Calculated properties

According to HSE06-D3(BJ)//r2SCAN+rVV10 with a ωB97M-V cluster correction, the etch step (*O)SiF3 + CF2(g) → SiF3-CF2-*O (CF2 inserting into the Si-O back bond; once the site has reacted with 2 HF) on α-cristobalite SiO2(101) slab terminated by 4.9 single Si–OH groups per nm² of surface (1.63 nm² cell) (remark: not checked against measurements) has an adsorption energy before reaction (negative if bound) of -0.33 eV and a reaction energy (from the separated reactants to the product) of -0.57 eV.